Simulation summary

| Compound | Space group | Method | Result |
|---|---|---|---|
| ScAgGa | No. 44 | r²SCAN | electric field gradient Vzz at Ag 13.0 ×10²¹ V/m²; EFG asymmetry parameter η at the Ag site 0.02; electric field gradient Vzz at Ga 6.11 ×10²¹ V/m²; EFG asymmetry parameter η at the Ga site 0.04; Ga quadrupolar coupling constant CQ (absolute value) 25.3 MHz; highest zero-field quadrupole resonance frequency of the Ga nuclei 12.6 MHz |
| V4W | No. 166 | r²SCAN | electric field gradient Vzz at W -3.63 ×10²¹ V/m²; EFG asymmetry parameter η at the W site 0.00 |